Calculated properties

NHCH₂CH₂N adsorbate on the Al/Ni-terminated NiAl(110) facet | rev-vdW-DF2 | d_min(N–Al), adsorbate N to surface Al: 1.90 angstrom | d_min(N–Ni), adsorbate N to surface Ni: 1.99 angstrom | maximum N-C bond length within the adsorbate: 1.48 angstrom | maximum C-H bond length within the adsorbate: 1.11 angstrom | C–C bond length in the adsorbate: 1.53 angstrom | d(N–H) in the adsorbate: 1.03 angstrom
nitrogen substituting for oxygen in amorphous InGaZnO₄ generated with a cooling rate of 270 K/ps, at an O site originally bonded to Ga at 1.87 Å, Zn at 2.03 Å, Zn at 2.05 Å, In at 2.26 Å | r2SCAN meta-GGA (remark: a learned potential made the glass; not checked against measurements, and a related check on crystals missed; a single hole may be bound too weakly; one site in one model) | charge-state transition level (1+/0) under the CBM: 0.62 eV | charge-state transition level (0/1-) under the CBM: 1.17 eV | charge-state transition level (1+/0) referenced to the VBM: 0.79 eV | charge-state transition level (0/1-) referenced to the VBM: 0.24 eV
gaseous Mo(PH3)⁻, sextet, anion of: (phosphine)molybdenum | ωB97X-D3(BJ) (remark: the ion is at best metastable) | r(Mo-P): 2.555 angstrom
e + GaH₂(OH) → OH + GaH₂+ + 2e (dissociative ionization, gas phase) | r²SCAN-D4//ωB97X-D3(BJ) (remark: not checked against measurements) | thermodynamic threshold (T = 0 K): 11.63 eV
wurtzite AlN alloyed with Mg and Ta at 4.17% and 2.08% of the cation sites, respectively, stress-free, one quasi-random Al45Mg2TaN48 cell | r²SCAN+rVV10 | effective CN of Al: 4.0 | mean Al bond length: 1.890 angstrom | effective CN of Mg: 4.0 | mean Mg bond length: 2.034 angstrom | effective CN of Ta: 4.0 | mean Ta bond length: 1.940 angstrom
Co 6-mer on Si(111) with a complete CH₃ termination of one CH₃ on every top Si atom, lowest form found, unreacted with the surface | HSE06+D3(BJ)//r²SCAN+rVV10 (remark: the same calculation in r2SCAN+rVV10 missed its lab check; an atom lies within the surface; includes the cost of raising sunken adatoms to the surface; a larger cell may hold a lower, longer shape; rests on an intact structure that is metastable against reacting with the surface) | binding energy per atom relative to isolated adatoms (positive = bound): -0.30 eV
Zn(C₂H₅)₂* → Zn(C₂H₅)* + C₂H₅* on Ru(0001) | harmonic transition-state theory on RPBE//rev-vdW-DF2 (remark: it probably has a faster way to split; no saddle was found on the path; a reactant or product has no intact minimum) | log10 kb (s⁻¹ per site, unit coverages) at 300 °C: 2.0
methylated amorphous SiO₂ as a model for SiOCH, with 2.8 Si–CH₃ nm⁻² and 1.4 OH nm⁻², TiI4 adsorbed, 1.45 nm² cell, gas at 10 Pa | transition-state theory on ωB97M-V//r²SCAN+rVV10 (remark: not checked against measurements; one patch of a glass that a learned potential made; the slab may have a lower form) | log10 θ_mol,eq (fractional, non-reactive) at 250 °C: -7.8
amorphous oxide with a metal composition of In:Ga:Zn = 2:2:1, In atom (bonded to 5 O; to 4 O without the defect; 3.01 Å from the defect) at interstitial H (charge +1; as a hydroxyl; nearest metals Ga at 2.4 Å, In at 2.6 Å, In at 2.7 Å, In at 3.0 Å and Ga at 3.3 Å) | LAK on r²SCAN geometries (remark: such values missed their lab check, which had only other elements; a learned potential made the glass; includes a lasting rearrangement of the glass) | nuclear quadrupole interaction constant C_Q(¹¹⁵In): -217 MHz
beta-Si₃N₄ (P6₃/m, hexagonal), S interstitial (Sᵢ), in the lowest form on its migration path | r2SCAN meta-GGA (remark: not checked against measurements) | algebraically smallest eigenvalue of Pij, the elastic dipole tensor, in the 0 charge state (positive if the crystal expands): 5.9 eV | P2 (q = 0), elastic dipole tensor eigenvalue with P1 ≤ P2 ≤ P3 (positive for expansion): 7.1 eV | P1 in the 0 charge state (elastic dipole principal values ordered P1 ≥ P2 ≥ P3, positive for dilatation of the crystal): 9.6 eV
gas-phase CO⁺ formation via e⁻ + RuBr(CO)₂ → RuBr(CO) + CO⁺ + 2e⁻ | ωB97M-V//ωB97X-D3(BJ) (remark: not checked against measurements; a ground state's spin is unsure) | thermodynamic threshold (T = 0 K): 16.19 eV
unsupported (011) nanosheet comprising 8 cationic layers of m-HfO₂ (P21/c), with 5 H2O taken up on each face per 37 Å² cell | r²SCAN+rVV10 (remark: not checked against measurements) | average M–OH bond length for surface OH coordinated to 3 cations: 2.26 angstrom | average Bader charge per surface OH group with 3 cation neighbors: -0.70 e | mean net charge (Bader) on surface H₂O with no bonded cation neighbours: 0.00 e | average metal–H₂O bond length of surface μ_1-H₂O: 2.30 angstrom | avg. H₂O Bader charge (at the surface, bound to 1 cation): -0.01 e